First-principles data

We ran HSE06+rVV10 on r²SCAN+rVV10 geometries on single Nb adatom on a free-standing pristine 1T-TiS2 monolayer (remark: the same calculation in r2SCAN+rVV10 missed its lab check) and found that its energy relative to the free atom (at the transition state for passing through) is -4.44 eV. When single Ir adatom on a free-standing pristine 1T-PtSe2 monolayer is calculated with HSE06+rVV10 on r²SCAN+rVV10 geometries (remark: the same calculation in r2SCAN+rVV10 missed its lab check; may not be converged), the energy relative to the free atom (at the transition state for passing through) is -2.48 eV. We ran r²SCAN+rVV10 on one Re atom on free-standing pristine monolayer InSe (remark: this method missed its lab check; may not be converged; a second code binds it more weakly) and found that its energy relative to the free atom (at the transition state for passing through) is -0.48 eV. We ran RPBE-D3(0) on r²SCAN+rVV10 geometries on one B atom on free-standing monolayer h-BN with a divacancy (remark: r2SCAN+rVV10 missed the one such barrier measured; changing places with one of the sheet's atoms may be far easier; partly strain, at r2SCAN+rVV10's lattice constant) and found that its energy relative to the free atom (at the transition state for passing through) is -9.50 eV and its energy relative to an adatom on the pristine sheet (at the transition state for passing through) is -8.93 eV.